{"formula": "ClCs2O2", "sg": "C2/m, no. 12", "xc": "r2SCAN+rVV10 shifted to the HSE06 gap", "n_b(589 nm)": 1.62, "589 nm refractive index along an indicatrix axis inclined at 23° to a": 1.63, "principal index of refraction at λ = 589 nm with vibration direction 51° from c": 1.71}
{"formula": "BrCl2Ti", "sg": "Amm2, no. 38", "xc": "r2SCAN+U+rVV10", "conduction-band effective mass along a [m_e]": 4.0, "effective mass of electrons along the crystallographic b axis [m_e]": 14, "effective mass of electrons along the crystallographic c axis [m_e]": 19}
{"formula": "AlTa4Se8", "sg": "F-43m", "xc": "DFT (r2SCAN)", "L* value": 64, "a*": -1, "b*": 6, "C*_ab": 6}
{"formula": "CoPt3Se8", "sg": "R-3m", "xc": "r2SCAN+rVV10", "mean atomic volume [Å³ per atom]": 21.3}
{"formula": "C8H8O4W", "sg": "Aea2", "xc": "r2SCAN+rVV10", "average QTAIM atomic volume of W [Å^3]": 12.1, "average QTAIM atomic volume of H [Å^3]": 6.2, "average QTAIM atomic volume of C [Å^3]": 10.4, "average QTAIM atomic volume of O [Å^3]": 20.0}
{"formula": "Al3Nb2Rh", "sg": "P6_3/mmc, no. 194", "xc": "DFT (r2SCAN)", "Im ε_inter at ħω = 0.5 eV": 53, "Im ε_inter at ħω = 0.75 eV": 48, "Im ε_inter at ħω = 1 eV": 45, "Im ε_inter at ħω = 1.25 eV": 41, "Im ε_inter at ħω = 1.5 eV": 24, "Im ε_inter at ħω = 2 eV": 19}
{"formula": "Br6KTl5", "sg": "C2/m, no. 12", "xc": "r2SCAN+rVV10", "electron DOS mass m_de [m_e]": 0.88, "electron effective density of states (Nc) at 300 K [per cm³]": 2.1e+19, "energy separation between the two lowest conduction bands [eV]": 0.75, "hole mass [m_e]": 0.75, "hole DOS effective mass [m_e]": 1.3, "effective DOS N_v (T = 300 K) [per cm³]": 3.8e+19}
{"formula": "CeCs4F7", "sg": "C2/m, no. 12", "xc": "r2SCAN+U shifted to the HSE06 gap", "n_b(589 nm)": 1.46, "index of refraction at 589 nm almost perpendicular to the ab-plane": 1.47, "589 nm refractive index along an indicatrix axis inclined at 8° to a": 1.48}
{"formula": "Ru3Sc4Sn", "sg": "R-3m, no. 166", "xc": "DFT (r2SCAN)", "Im ε_inter at ħω = 3 eV": 13, "Im ε_inter at ħω = 5 eV": 11}
{"formula": "MnSe8Ti4", "sg": "F-43m, no. 216", "xc": "DFT (r2SCAN)", "plasma frequency [eV]": 1.13, "v_F,rms [×10⁵ m/s]": 1.48, "ρ_0λ product [×10⁻¹⁶ Ω m²]": 62.6, "degree of spin polarization of the current [%]": 97}
{"formula": "FeGaO6Ru", "sg": "P-31c, no. 163", "xc": "r2SCAN+U", "electric field gradient (EFG) V_zz at iron nuclei [×10²¹ V/m²]": -0.22, "η of the EFG at Fe": 0.00, "electric field gradient (EFG) V_zz at gallium nuclei [×10²¹ V/m²]": 0.92, "η of the EFG at Ga": 0.00, "magnitude of the Ga quadrupole coupling constant [MHz]": 3.80, "max. NQR freq. (Ga) [MHz]": 1.90}
{"formula": "Bi2Ga12O27Sr6", "sg": "R3, no. 146", "xc": "DFT (r2SCAN)", "bulk-to-shear modulus ratio": 2.09, "speed of sound (longitudinal) [km/s]": 5.03, "S-wave velocity V_S [km/s]": 2.72, "mean sound velocity v_m [km/s]": 3.03, "characteristic Debye temperature Θ [K]": 369, "minimum phonon thermal conductivity [W m⁻¹ K⁻¹]": 0.97}